Task: estimate the PBEsol result for 5-atom Mo nanocluster on adsorbate-free beta-Si₃N₄(0001) (most favorable adsorption geometry found, cluster unreacted with the surface) (remark: the same calculation in r2SCAN+rVV10 missed its lab check; an atom lies within the surface; includes a change of depth between the clusters; the surface is metastable, as it has a lower form).
Answer: E_3 + E_2 − EN (adsorbed clusters, N the total number of atoms) -1.79 eV

Task: estimate the r2SCAN+rVV10 result for Cu5 cluster adsorbed on clean GaAs(110) (most favorable adsorption geometry found, cluster unreacted with the surface) (remark: this method missed its lab check; may include a change of the surface itself; an atom lies within the surface; includes a change of depth between the clusters).
Answer: E_3 + E_2 − EN (adsorbed clusters, N the total number of atoms) 0.92 eV